First-principles data

Within DFT (r2SCAN), oxygen vacancy (V_O) close to the interface between amorphous Al2O3 and amorphous SiO2 (within a-Al2O3, 1.2 Å beyond interface 1, first shell of 3 Al) (remark: one site in one model; shallow levels aren't counted; a nearby site is lower; a lower state of another sort isn't counted; includes a wider rearrangement of the stack; a lower structure may be missing) is found to have a stable charge with the Fermi level at the VBM of amorphous Al2O3 of 2 e and a stable charge with the Fermi level at the CBM of amorphous Al2O3 of 0.00 e.